First-principles data

C15 TiFe2 in Fd-3m by DFT (r2SCAN) => formation energy from the elements -0.2 eV/atom; vs observed: TiFe2 (P63/mmc): formation enthalpy = -87.446 kJ/mol (298 K)
orthorhombic Ba4FeO5 in Pmmm, no. 47 by r²SCAN+U => formation energy from the elements -2.6 eV/atom
hexagonal LiCoAs in P-62m, no. 189 by DFT (r2SCAN) => formation energy from the elements -0.4 eV/atom
rhombohedral Ag2SnTe2 in R-3m, no. 166 by r²SCAN+rVV10 => net magnetization 0.0 μB/atom
rhombohedral BaLu2SnO6 in R3, no. 146 by hybrid DFT (HSE06) => mean atomic volume 14 A^3/atom
Eu6N3Br2F in P-3m1 by DFT (r2SCAN) => mass density 7.58 g/cm^3, energy above the lowest-energy combination of other phases 9 meV per atom, cohesive energy per atom 4.38 eV/atom, electronic DOS g(E_F) 0.54 per eV per atom
NaCuC2 in P4/mmm by r²SCANh => mean atomic volume 17 A^3/atom
orthorhombic NaBa2BiH2 in Pnma, no. 62 by DFT (r2SCAN) => ion-clamped dielectric constant (r²SCAN) 6.70